DFT results

the gas-phase protolysis TaH3Cp2 + HCl → TaH3CpCl + CpH / PW6B95-D3(BJ)//ωB97X-D3(BJ) (remark: the same calculation in ωB97M-V missed its lab check on transition metals' reaction enthalpies) / ΔH of reaction at 298 K 76.1 kJ mol⁻¹
Sn on W's site in amorphous W64B20N16, mean over sites / r2SCAN (remark: a learned potential made the glass) / Bader charge of Sn 0.46 e / V_B(Sn) 15.4 Å^3 / magnetic moment of the tin atom, m(Sn) 0 μB / nearest-neighbor distance of Sn 2.34 Å